Q: What does DFT-HSE06 give for BeCuAgGeTe4 (I-4, #82)?
A: The shear modulus (Hill average) is 23.54 GPa, the Young's modulus (Hill average) is 61.14 GPa, the highest zone-centre vibration of the computed cell is 449.0 cm⁻¹, the energy of mixing from BeCu2GeTe4 and BeAg2GeTe4 in the I-42m structure is 7.688 meV/atom, the Poisson's ratio (Hill average) is 0.299 and the longitudinal speed of sound in a polycrystal is 3.758 km/s.

Task: estimate the HLE17 result for MgCdZn2S4 (P-42m, #111).
Answer: hole mass (harmonic mean over directions) 0.597 m_e

Task: estimate the DFT-HSE06 result for Li5InO4 (C2/m).
Answer: volume 11 Å³ per atom

Task: estimate the DFT-PBEsol result for LaPbSbO6 (P312, #149) (+2% biaxial strain in the (11-20) plane).
Answer: lowest optical phonon at the zone centre (negative if imaginary) 91.52 cm⁻¹, mean electronic relative permittivity 4.519 and long-wavelength refractive index (mean over directions) 2.126

Task: estimate the LDA (VWN) result for Ti2C (P-31m).
Answer: density of states within about 0.2 eV of the Fermi level 1.034 states/eV per atom

Task: estimate the DFT-r2SCAN result for ZnGe4O9 (C2, #5).
Answer: mean electron mass 0.29 electron masses

Task: estimate the DFT (LDA) result for CaPdGa6 (P4/mmm).
Answer: energy of formation -0.5 eV per atom

Task: estimate the DFT-HSE06 result for MgGa2GeN4 (I-42m, #121) (-1.5% uniaxial strain along [001], other dimensions held).
Answer: lowest optical phonon at the zone centre (negative if imaginary) 213.3 cm⁻¹

Q: What does DFT-HSE06 give for Ti2MnFePt4 (Cmmm)?
A: The net moment is 1.0 μB per atom.

Q: What does DFT-r2SCAN give for In2GaNSb2 (P3m1)?
A: The volume is 26 Å³ per atom.

Q: What does r2SCAN+D3(BJ) give for gold monoiodide (Cmme, #67)?
A: The lowest optical phonon at the zone centre (negative if imaginary) is 30.00 cm⁻¹.

Q: What does DFT-r2SCAN give for Li2Ba2ZrSe3S2 (C2/m, #12)?
A: The volume is 25 Å³ per atom.

Task: estimate the HSE12s result for In5AlN3P3 (P3m1, #156) (+1.8% shear strain between [0001] and [1-100]).
Answer: density of states within about 0.4 eV of the Fermi level 0.038 states/eV per atom, energy relative to the unstrained cell 0.700 meV/atom and shear stress 0.651 GPa

Task: estimate the r2SCAN+rVV10 result for Cd2Be2S3Se (R3m, #160) (-0.5% uniaxial strain along [1-100]).
Answer: energy relative to the unstrained cell 0.112 meV/atom and uniaxial stress, positive in tension -0.356 GPa

Q: What does DFT-HSE06 give for Na2YBiO4 (P2/m, #10)?
A: The theoretical smallest direct gap is 3.385 eV.

Q: What does DFT-PBEsol give for Z-phase NbCrN (+2% uniaxial strain along [001]) (remark: without LO-TO splitting)?
A: The top optical phonon is 582 cm⁻¹.

Task: estimate the DFT-PBEsol result for InAg2Sb (Pmmm, #47).
Answer: lowest optical phonon at the zone centre (negative if imaginary) -40.53 cm⁻¹

Q: What does DFT-HSE06 give for Eu2Ag6AlGa3 (P-6m2, #187)?
A: The theoretical band gap is 0.0 eV.

Task: estimate the DFT (LDA) result for OCl2 (I4_1/amd, #141) (remark: without LO-TO splitting).
Answer: top optical phonon 592 cm⁻¹

Q: What does mBEEF give for Fe8In (I4/mmm, #139) (remark: doubtful: it includes the strain energy of another functional's geometry)?
A: The energy of formation is 0.0 eV per atom.

Task: estimate the rVV10 result for SbSeCl (C2/m, #12) (+3% biaxial strain in the (100) plane, other dimensions held).
Answer: energy relative to the unstrained cell 8.528 meV/atom and mean in-plane stress, positive in tension 1.495 GPa

Q: What does SevenNet-l3i5 (machine-learned potential) give for Y2HfNiCu2Al3 (Amm2, #38) (remark: without LO-TO splitting)?
A: The top optical phonon is 318 cm⁻¹.

Q: What does DFT-r2SCAN give for AgAl3Bi2Te2 (P-4m2, #115)?
A: The energy of formation is -0.2 eV per atom.

Q: What does DFT-PBEsol give for LiGaSSe (I2_12_12_1, #24) (-3% biaxial strain in the (010) plane, other dimensions held)?
A: The theoretical band gap is 2.7 eV.

Task: estimate the DFT-PBEsol result for KNa2P (Fm-3m, #225).
Answer: elastic constant C44 17.30 GPa, Poisson's ratio (Hill average) 0.251, longitudinal speed of sound in a polycrystal 4.657 km/s, transverse speed of sound in a polycrystal 2.687 km/s and elastic Debye temperature 312.7 K

Task: estimate the DFT-PBEsol result for In2GaN3 (P3m1, #156) (remark: without LO-TO splitting).
Answer: top optical phonon 673 cm⁻¹

Q: What does PET-OMAD-S+D3(BJ) (machine-learned potential) give for LiTiPdGa (F-43m, #216)?
A: The volume is 13 Å³ per atom.

Q: What does MS-B86bl give for Ti6In2N (P4/mmm)?
A: The volume is 16 Å³ per atom.

Q: What does DFT (LDA) give for HgTl2ClF (I-4m2) (remark: doubtful: the cell and its end members may not have kept one structure)?
A: The energy of mixing from HgTl2F2 and HgTl2Cl2 in the I4/mmm structure is 97.88 meV/atom.

Q: What does SOGGA11 give for LaAg2Al2 (I4/mmm, #139)?
A: The volume is 22 Å³ per atom.

Q: What does DFT-PBEsol give for Y2Cu2Te (P-6m2, #187)?
A: The lattice constant a is 4.082 Å, the lattice constant c is 7.746 Å, the density is 6.426 g/cm³ and the mean distance to the nearest neighbour is 2.758 Å.

Task: estimate the revTPSS result for TiCuAl2 (R3m, #160) (remark: doubtful).
Answer: mean Fermi velocity 3.794 10⁵ m/s